Calculated properties

compound  symmetry  case  theory  remark  E<sub>surf</sub> [J/m²]
Ti<sub>3</sub>CN<sub>2</sub> (10-10)  P-3m1, #164  t<sub>film</sub> = 10.5 Å  vdW-DF-cx  doubtful: it includes the strain energy of another functional's geometry  3.48